Simulation summary

| compound | space group | method | result |
|---|---|---|---|
| Rh20As3P8 | P4/mmm | r²SCAN | formation enthalpy -0.74 eV/atom |
| (0 1 0)-oriented monoclinic CsRuIr2As3 surface | C2/m, #12 | r²SCAN | surface energy γ 0.23 J/m² |